TPSS gives the neutral As vacancy in Ca2MgPAs [Cmc21, No. 36] (30-atom cell) (remark: doubtful: the moment doesn't fit the electron count, so bands are partly filled on this k-mesh) a net spin moment of the cell of 0.867 μB and a largest spin moment on one atom of 0.035 μB.
HSE gives a Si substitutional on As (site 1 of 2) in SrLaAs2O8 [I-4, No. 82] (1 in 4) (remark: doubtful: it includes the strain energy of another functional's geometry) a substitution energy of -1.5 eV.
LDA predicts that Ga5BN6 [P-62m, No. 189] (remark: doubtful: it includes the strain energy of another functional's geometry) has a formation energy of -0.3 eV per atom.
PET-OMat-S (machine-learned potential) predicts that a S substitutional on Te (site 1 of 5) in MgCd5SeTe5 [Pm, No. 6] (1 in 10) has a substitution energy of -0.2 eV.